r²SCAN run on Sr₃Ni₄Sn₄ in I4̄3m finished: DOS at the Fermi level (SOC included) = 0.26 per eV per atom
r²SCAN run on LiAc3Ti2O9 in P-3m1 finished: occupation n_6d per Ac atom = 1.0, occupied Ac 6d band center relative to the valence band maximum = -2.58 eV, occupation n_5f per Ac atom = 0.4, occupied Ac 5f band center relative to the valence band maximum = -2.00 eV, occupation n_3d per Ti atom = 1.9, occupied Ti 3d band center relative to the valence band maximum = -3.02 eV
r²SCAN run on Zr6AgSb2 in P-62m finished: bulk modulus K = 117 GPa
r²SCAN run on YMg₂Ir in Pnma finished: average net Bader charge per Y atom = 1.51 e, average net Bader charge per Mg atom = 1.30 e, average net Bader charge per Ir atom = -4.10 e
r2SCAN+U run on SrNi₃(CO₃)₄ in R32 finished: nearest-neighbour C–O distance = 1.27 Å, nearest-neighbour Ni–O distance = 2.01 Å, nearest-neighbour Sr–O distance = 2.46 Å
r2SCAN+rVV10 run on Cu₃GeTe₄ in Pmn2₁ finished: cell volume per atom = 25.7 Å^3/atom
r²SCAN run on Ba₃Sr₂CaO₆ in C2/m finished: energy above the ground-state hull = 54 meV per atom, E_coh per atom = 5.26 eV atom⁻¹, density = 5.40 g cm⁻³
r²SCAN run on Ca2GaAl7 in P4mm finished: calcium 3d density of states at the Fermi energy per eV per calcium atom = 0.23, gallium 4s density of states at the Fermi energy per eV per gallium atom = 0.091, gallium 4p density of states at the Fermi energy per eV per gallium atom = 0.24, aluminum 3p density of states at the Fermi energy per eV per aluminum atom = 0.19
r²SCAN run on GaMo4Te4S4 in F-43m finished: average Bader volume of Ga = 16.9 Å^3, average Bader volume of Mo = 14.3 Å^3, average Bader volume of Te = 31.6 Å^3, average Bader volume of S = 25.6 Å^3
r2SCAN+U run on CaYPuO₆ in P3̄1c finished: formation enthalpy = -3.00 eV atom⁻¹
r²SCAN run on NaCa₃OsO₆ in R3̄c finished: computed band gap E_g = 1.45 eV
r²SCAN run on Y₅NiIr₄ in P4/mmm finished: unscreened free-electron (Drude) plasma energy = 4.62 eV, lowest principal unscreened plasma frequency = 4.10 eV, position of the lowest plasmon resonance = 10.93 eV, −Re(ε)/Im(ε) at a wavelength of 633 nm = 0.70, solar absorptivity of the opaque material = 38 %, visible light transmittance of a 10 nm film = 45 %
r2SCAN shifted to the HSE06 gap run on Na₂NbF₆ in P4₂/mnm finished: computed absorption onset relative to the band gap = 5.42 eV, direct absorption onset at α = 10 μm⁻¹ = 8.00 eV, linear absorption coefficient (direct transitions, 589 nm) = 0.00 per μm, maximum theoretical PV efficiency for a 0.5-micrometer-thick absorber (direct absorption only) = 0.8 %
r2SCAN+rVV10 run on MnCr₄Te₈ in R3̄m finished: on-site magnetic moment m_Mn = 4.22 μB
r2SCAN+rVV10 run on BaYCl5 in C2/c finished: hole effective mass at 13° from [101̄] = 2.7 mₑ, hole effective mass at 16° from [101] = 12 mₑ, m_h* (∥ b) = 12 mₑ
r²SCAN run on Rb2TeO3 in P-3 finished: effective mass of electrons in the (001) plane = 1.0 mₑ, electron effective mass along c = 2.0 mₑ